At the r²SCAN level, a neutral Al vacancy defect (Vac_{Al}) (next to 9 Al and 2 Ru) in RuRhAl₁₂ (space group Amm2) (28-atom cell) shows an average DOS within approximately ±0.4 eV of the Fermi level of 0.276 states/eV per atom. At the LDA level, Sc₄BiTeSe₂ (space group I4̄m2) shows an average DOS within approximately ±0.4 eV of the Fermi level of 0.633 states/eV per atom. According to AM05, MnAu₂ (space group Pnma) has an average DOS within approximately ±0.4 eV of the Fermi level of 0.546 states/eV per atom and a maximum local spin moment of 3.843 μ_B. As measured, MnAu2 (CaC2 type, I4/mmm) has an ordered moment of 3 μB (for Mn). According to rMS-RPBEl, D019 Ti3Sn (space group P63/mmc) has an average DOS within approximately ±0.4 eV of the Fermi level of 1.147 states/eV per atom. According to HSE06, a Na-for-Ti substitution (Na_{Ti}) in B2 TiRu (6.25% Na) has an average DOS within approximately ±0.4 eV of the Fermi level of 0.207 states/eV per atom. At the r2SCAN+D4 level, Zn substituting for In in Ba9In4N (space group P-1) (1 in 8) shows an average DOS within approximately ±0.4 eV of the Fermi level of 0.944 states/eV per atom. According to BLYP, Ni substituting for Cu (site 1 of 2) in LaCu6In6 (space group C2/m) (1 in 12) has an average DOS within approximately ±0.4 eV of the Fermi level of 0.307 states/eV per atom. At the optPBE-vdW level, HfZr₂TiN₄ (space group C2/m) shows an average DOS within approximately ±0.4 eV of the Fermi level of 0.386 states/eV per atom. According to LDA, Zr₂Ir₆B (space group Fm3̄m) has an average DOS within approximately ±0.4 eV of the Fermi level of 0.396 states/eV per atom. At the r2SCAN+rVV10 level, V substituting for Mn in Mn2Pt9Sn (space group P4/mmm) (1 in 4) shows an average DOS within approximately ±0.4 eV of the Fermi level of 0.635 states/eV per atom, a near-E_F spin polarization of 19.74 %, a cell spin magnetic moment of 15.71 μ_B and a maximum local spin moment of 4.208 μ_B. According to BLYP, Ir substituting for Pt (next to 8 Cu and 4 Mo) in Mo3Pt2Cu3 (space group P-4m2) (1 in 8) has an average DOS within approximately ±0.4 eV of the Fermi level of 0.682 states/eV per atom. According to r2SCAN+SOC, a Rh-for-Si substitution (Rh_{Si}) in ThSi2-type yttrium disilicide (space group I4₁/amd) (1 in 20) has an average DOS within approximately ±0.4 eV of the Fermi level of 0.391 states/eV per atom. According to vdW-DF2, Zr5Sb4 (space group P63/mcm) has an average DOS within approximately ±0.4 eV of the Fermi level of 0.614 states/eV per atom. According to LDA, a neutral O interstitial defect (Oᵢ) in Ti₄Co₇Ge₆ (space group Im3̄m) (34-atom cell) (remark: doubtful: the average over energy may be far from the value at the Fermi level itself, and can even change the other way) has an average DOS within approximately ±0.4 eV of the Fermi level of 0.757 states/eV per atom. At the MGGAC level, In substituting for Ga in RuGa (space group P4/mmm) (under -1.5% of biaxial strain in the (001) plane, 6.25% In) shows an average DOS within approximately ±0.4 eV of the Fermi level of 0.758 states/eV per atom. According to optB88-vdW, a P-for-S substitution (P_{S}) (site 3 of 3) in TaW₂S₅Se (space group Cm) (20% P) has an average DOS within approximately ±0.4 eV of the Fermi level of 0.557 states/eV per atom. According to HISS, a neutral Co vacancy defect (Vac_{Co}) in Sc₂IrCo (space group Fm3̄m) (32-atom cell) has an average DOS within approximately ±0.4 eV of the Fermi level of 0.380 states/eV per atom, a near-E_F spin polarization of -12.21 %, a cell spin magnetic moment of 3.253 μ_B and a maximum local spin moment of 1.790 μ_B. At the OFR2 level, a neutral Si vacancy defect (Vac_{Si}) in SrZn₂AlSi (space group I4mm) (25-atom cell) shows an average DOS within approximately ±0.4 eV of the Fermi level of 0.316 states/eV per atom. According to LDA, Sc₈GeAs₅ (space group I4̄) has an average DOS within approximately ±0.4 eV of the Fermi level of 0.875 states/eV per atom. According to optB88-vdW, a neutral Pt vacancy (site 2 of 3) in ZrSnPt3Se10 (space group P3m1) (45-atom cell) has an average DOS within approximately ±0.4 eV of the Fermi level of 0.319 states/eV per atom. According to r²SCAN, Mn substituting for Mo in D019 MoCo3 (space group P63/mmc) (1 in 6) has an average DOS within approximately ±0.4 eV of the Fermi level of 0.893 states/eV per atom, a near-E_F spin polarization of -16.19 %, a cell spin magnetic moment of 14.46 μ_B and a maximum local spin moment of 3.453 μ_B. At the HSE06 level, neutral antisite Ti on the Hf sublattice (Ti_{Hf}) (site 1 of 4) in Hf₇TiC₈ (space group C2/m) (32-atom cell) shows an average DOS within approximately ±0.4 eV of the Fermi level of 0.101 states/eV per atom. According to r²SCAN, a neutral Cu vacancy defect (Vac_{Cu}) in AuCu (space group Pmma) (32-atom cell) has an average DOS within approximately ±0.4 eV of the Fermi level of 0.269 states/eV per atom. At the PBEsol level, a neutral Pd vacancy defect (Vac_{Pd}) in PdSbF₆ (space group Fm3̄m) (32-atom cell) shows an average DOS within approximately ±0.4 eV of the Fermi level of 0.386 states/eV per atom.